AlN, (v(N)–S(N)) defect complex, charge -1, spin 1/2, about C1 symmetry, nucleus: Al with 3 N at 1.94 to 1.97 Å, with the most spin by DD-PBE0 on HSE06 geometries → quadrupole coupling constant C_Q(²⁷Al) -5.30 MHz, spin density integrated over the atom's Voronoi cell 0.191 electrons